Within r2SCAN+rVV10, cubic potassium molybdate (space group No. 227) is found to have a mass per unit volume of 3.31 g cm⁻³ and an E_coh per atom of 5.01 eV/atom. In experiments on K2MoO4 (monoclinic, C2/m), the density is 3.105 g/cm³ (X-ray powder diffraction).
Rh2As (space group Fm-3m) was studied in r2SCAN meta-GGA, where its mass per unit volume equals 10.11 g cm⁻³, its formation energy ΔEcp relative to the most competing phases equals -116 meV atom⁻¹, its E_coh per atom equals 5.11 eV/atom and its Fermi-level density of states equals 0.34 per eV per atom.